DFT results

NaCe2TaO6 (P21/c) was studied in r²SCAN+U, where its computed least direct gap equals 1.52 eV and its computed band gap with spin-orbit coupling equals 1.49 eV.